First-principles data

PtTlPb (No. 127) by r2SCAN+rVV10 → calculated density 14.83 g/cc, ΔE vs. competing phases 60 meV per atom, cohesive energy per atom 3.99 eV atom⁻¹, density of states at the Fermi level 0.45 per eV per atom
Si31C33 (No. 215) by r2SCAN → calculated density 3.23 g/cc, ΔE vs. competing phases 51 meV per atom, cohesive energy per atom 6.43 eV atom⁻¹
ordered K1.5Li2.5Bi (No. 164) by r2SCAN+rVV10 → calculated density 2.77 g/cc, cohesive energy per atom 2.05 eV atom⁻¹, density of states at the Fermi level 0.198 per eV per atom
CsInB2N2 (No. 187) by r2SCAN+rVV10 → calculated density 3.74 g/cc, ΔE vs. competing phases 44 meV per atom, cohesive energy per atom 5.25 eV atom⁻¹, density of states at the Fermi level 0.19 per eV per atom
Zr9W3CuC11 (No. 38), spin-paired calculation by r2SCAN → calculated density 8.59 g/cc, cohesive energy per atom 7.44 eV atom⁻¹, density of states at the Fermi level 0.308 per eV per atom
Pd2IrSbTe2 (No. 62) by PBEsol → calculated density 10.54 g/cc, ΔE vs. competing phases 99 meV per atom, density of states at the Fermi level 0.46 per eV per atom
AuGaS2 (Ibam) by r2SCAN+rVV10 → calculated density 6.40 g/cc, ΔE vs. competing phases -8 meV per atom, cohesive energy per atom 3.79 eV atom⁻¹
VWAs4 (No. 12) by r2SCAN → calculated density 8.91 g/cc, ΔE vs. competing phases -7 meV per atom, cohesive energy per atom 4.28 eV atom⁻¹, density of states at the Fermi level 0.26 per eV per atom
LaAlTeO6 (No. 163) by r2SCAN → calculated density 5.54 g/cc, ΔE vs. competing phases -25 meV per atom, cohesive energy per atom 5.57 eV atom⁻¹
Ti5Mo2N7 (No. 164) by r2SCAN → calculated density 6.52 g/cc, cohesive energy per atom 6.31 eV atom⁻¹, density of states at the Fermi level 0.507 per eV per atom
ordered Ba0.5Sr0.5PbO3 (No. 31) by r2SCAN → calculated density 7.97 g/cc, ΔE vs. competing phases 9 meV per atom, cohesive energy per atom 4.57 eV atom⁻¹
EuO (Fm-3m) by r2SCAN → calculated density 8.68 g/cc, ΔE vs. competing phases -105 meV per atom, cohesive energy per atom 5.54 eV atom⁻¹, density of states at the Fermi level 0.47 per eV per atom [experimental value: density 8.25 g/cm³ (halite, calculated from molar volume)]
(C2F4)5(C2IF3) (No. 1) by rev-vdW-DF2 → calculated density 2.20 g/cc, ΔE vs. competing phases 409 meV per atom
Ag (No. 12) by PBEsol → calculated density 9.88 g/cc, ΔE vs. competing phases 72 meV per atom, density of states at the Fermi level 0.27 per eV per atom [experimental value: Ag (Fm-3m): density 10.5 g/cm³ (bulk)]
K2MoO4 (No. 12) by r2SCAN → calculated density 3.12 g/cc, ΔE vs. competing phases -135 meV per atom, cohesive energy per atom 4.95 eV atom⁻¹ [experimental value: density 3.105 g/cm³ (monoclinic, X-ray powder diffraction)]
Mn8Sb16O33 (No. 1) by r2SCAN+U → calculated density 5.25 g/cc, ΔE vs. competing phases 31 meV per atom
Sr4Zn2O (P4/nmm) by r2SCAN → calculated density 4.19 g/cc, ΔE vs. competing phases 77 meV per atom, cohesive energy per atom 2.74 eV atom⁻¹, density of states at the Fermi level 0.47 per eV per atom
ordered Ba0.5Ca0.5O2 (No. 29) by r2SCAN → calculated density 4.48 g/cc, cohesive energy per atom 4.64 eV atom⁻¹
KIr3B2 (No. 165) by r2SCAN+rVV10 → calculated density 8.07 g/cc, cohesive energy per atom 5.85 eV atom⁻¹, density of states at the Fermi level 0.474 per eV per atom
K2B3C2N (No. 5) by r2SCAN+rVV10 → calculated density 1.43 g/cc, ΔE vs. competing phases 114 meV per atom, cohesive energy per atom 5.48 eV atom⁻¹, density of states at the Fermi level 0.24 per eV per atom
Na7Mg8Au7HfSn3Sb2O28 (No. 1) by r2SCAN → calculated density 7.19 g/cc, ΔE vs. competing phases 30 meV per atom, cohesive energy per atom 4.55 eV atom⁻¹
Fe10Pd17Al3 (No. 65) by r2SCAN → calculated density 9.68 g/cc, ΔE vs. competing phases 29 meV per atom, cohesive energy per atom 4.55 eV atom⁻¹, density of states at the Fermi level 0.51 per eV per atom
SrAl2ThO6 (No. 63) by r2SCAN → calculated density 7.24 g/cc, ΔE vs. competing phases 33 meV per atom, cohesive energy per atom 6.75 eV atom⁻¹
Th5Si4 (Pnma) by r2SCAN → calculated density 9.07 g/cc, ΔE vs. competing phases 28 meV per atom, cohesive energy per atom 6.05 eV atom⁻¹, density of states at the Fermi level 0.80 per eV per atom
Li6SrMg4Si2Te2Se2 (No. 166) by r2SCAN → calculated density 3.03 g/cc, ΔE vs. competing phases 33 meV per atom, cohesive energy per atom 3.17 eV atom⁻¹
Ba5Ru8O24(O2)2 (No. 12) by r2SCAN → calculated density 5.14 g/cc, ΔE vs. competing phases 26 meV per atom, cohesive energy per atom 5.02 eV atom⁻¹
Ba5Ta6O18 (No. 123) by r2SCAN → calculated density 8.52 g/cc, ΔE vs. competing phases 27 meV per atom, cohesive energy per atom 6.95 eV atom⁻¹, density of states at the Fermi level 0.20 per eV per atom
SrMgCdP2 (P21/c) by r2SCAN → calculated density 4.05 g/cc, ΔE vs. competing phases -8 meV per atom, cohesive energy per atom 3.24 eV atom⁻¹
Er8Os5Ag3 (No. 221) by r2SCAN → calculated density 13.57 g/cc, ΔE vs. competing phases 52 meV per atom, density of states at the Fermi level 0.31 per eV per atom
CuVO3 (C2/c) by r2SCAN+U → calculated density 4.51 g/cc, ΔE vs. competing phases 53 meV per atom
Cs2CoO2 (No. 139) by r2SCAN+rVV10 → calculated density 4.56 g/cc, ΔE vs. competing phases 50 meV per atom, cohesive energy per atom 3.78 eV atom⁻¹
Hg2Ru2O7 (Fd-3m) by r2SCAN → calculated density 8.89 g/cc, ΔE vs. competing phases -59 meV per atom, cohesive energy per atom 3.90 eV atom⁻¹